transition-state theory on rev-vdW-DF2//r2SCAN+rVV10 gives the reaction SiH2CH3* → SiH(CH3)* + H* (decomposition of an adsorbed fragment; the group's H moves to a surface Ge atom that is bonded to its site, and its Si atom bonds to a surface Ge atom that is bonded to its site) at neighbouring atoms of two dimers in one row (Ge-SiH2CH3 and Ge-H) on otherwise uncovered germanium (001) surface with 2×1 periodicity (2.56 nm² simulation cell) (remark: r2SCAN+rVV10 missed its lab check on barriers; a state with two lone dangling bonds may have a lower, spin-polarized form; the reference surface relaxed to a lower form) a log₁₀ of the first-order rate constant for barrier crossing at 300 °C, in s⁻¹ of 7.4, a log₁₀ of the first-order rate constant for barrier crossing at 400 °C, in s⁻¹ of 8.1 and a log₁₀ of the first-order rate constant for barrier crossing at 500 °C, in s⁻¹ of 8.7. transition-state theory on HSE06-D3(BJ)//r2SCAN+rVV10 with a ωB97M-V cluster correction gives the reaction O-Y(MeCp)2* + H2O → O-Y(MeCp)(OH)* + MeCpH (co-reactant's ligand exchange; following O-H* + Y(MeCp)3 → O-Y(MeCp)2* + MeCpH; the grafted Y is bonded to one O and one OH of the surface) on OH-terminated α-cristobalite SiO2(101) with 4.9 OH nm⁻² as single silanols (computational cell spanning 1.63 nm^2) (remark: r2SCAN+rVV10 missed its lab check on barriers; the products lie above the transition state) a log10(k/s⁻¹) from the adsorbed state at 400 °C of 4.7. transition-state theory on rev-vdW-DF2//r2SCAN+rVV10 predicts that the etch step (*N)SiF3 + HCl(g) → *NH + SiClF3(g) (HCl breaking the last Si-N back bond; once the site has reacted with 2 HF) on β-Si3N4(0001) (OH: 6.0 nm⁻², NH: 6.0 nm⁻²) (lateral cell size: 1.50 nm²) (remark: r2SCAN+rVV10 missed its lab check on barriers; a higher saddle may lie on the way; a proton is already shared or passed in the adsorbed state; other bonds change too; the reference surface relaxed to a lower form; the surface is metastable, as it has a lower form) has a log10(k/s⁻¹) for barrier crossing from the adsorbed state at 25 °C of -8.4, a log10(k/s⁻¹) for barrier crossing from the adsorbed state at 250 °C of 0.8 and a log10(k/s⁻¹) for barrier crossing from the adsorbed state at 600 °C of 5.7.